{"compound": "Ti3Sc", "space_group": "Cmcm", "method": "r²SCAN", "lattice constant a [Å]": 6.085, "lattice constant b [Å]": 10.51, "lattice constant c [Å]": 4.707, "density [g/cm³]": 4.161, "mean distance to the nearest neighbour [Å]": 2.926, "shortest distance between two atoms [Å]": 2.914}
{"compound": "Ga7Te10", "space_group": "R32", "system": "Ge_Te center (site 1 of 5), substituted fraction x = 1/20", "method": "GGA-PBEsol", "lattice constant a [Å]": 14.23, "lattice constant c [Å]": 17.48, "mean distance from the doped site to its 3 nearest neighbours [Å]": 2.461, "change in volume per atom [%]": -2.341}
{"compound": "RuHfPb2O6", "space_group": "I4/m", "method": "r²SCAN", "lattice constant a [Å]": 5.673, "lattice constant c [Å]": 8.133, "density [g/cm³]": 10.02, "mean distance to the nearest neighbour [Å]": 2.129, "shortest distance between two atoms [Å]": 1.984}
{"compound": "HgTe", "space_group": "F-43m", "system": "Zr_Hg center, substituted fraction x = 1/16", "method": "r²SCAN", "lattice constant a [Å]": 6.591, "mean distance from the doped site to its 4 nearest neighbours [Å]": 2.825, "change in volume per atom [%]": 0.749}